DFT results

Compound; Space group; Method; Electronic contribution to the dielectric constant from r2SCAN
monoclinic HgCd₂Te₃; Cc, No. 9; r2SCAN; 9.21
monoclinic ordered Sn₀.₅Ge₀.₅O₂; P2₁/c, No. 14; r2SCAN; 4.13